Simulation summary

compound & symmetry & functional & remark & result \\
\hline
Rb$_5$K$_3$S$_4$ & Pm, #6 & DFT (r2SCAN) & - & mean electron mass 0.33 m_e \\
Gd$_3$GaC & Pm$\bar{3}$m, #221 & DFT-PBEsol & without LO-TO splitting & top optical phonon 273 cm-1 \\